DFT results

1. Pb3Ir2Te3 [R-3], interstitial H: the study of a defect (r2SCAN+rVV10, against HSE06's band edges) defect's formation energy in mid-gap, under the growth that favours it 1.29 eV
2. CaLu2HfSe6 [C2/m], Va_Se: the study of a defect (r2SCAN, against HSE06's band edges) defect's formation energy in mid-gap, under the growth that favours it 1.24 eV